Calculated properties

When vanadium on the aluminum site in AlN (charge -1, spin 3/2, about C1 symmetry, nucleus: Al with 4 N at 1.84 to 1.91 Å, 3.14 Å from the atom with the most spin) is calculated with HSE06 (remark: the isotropic part lacks core polarization), the principal ²⁷Al hyperfine value (smallest in size) is 4.64 MHz, the principal ²⁷Al hyperfine value (middle in size) is 5.15 MHz and the principal ²⁷Al hyperfine value (largest in size) is 6.35 MHz.
When a cobalt interstitial defect in alpha-Al₂O₃ (R3̄c) (charge 0, spin 1/2, about C1 symmetry, nucleus: Al with 5 O at 1.81 to 2.22 Å and 1 Co at 2.07 Å, 2.07 Å from the atom with the most spin) is calculated with HSE06 (remark: this charge is never the stable one; the isotropic part lacks core polarization), the principal ²⁷Al hyperfine value (smallest in size) is -364 MHz, the principal ²⁷Al hyperfine value (middle in size) is -364 MHz and the principal ²⁷Al hyperfine value (largest in size) is -391 MHz.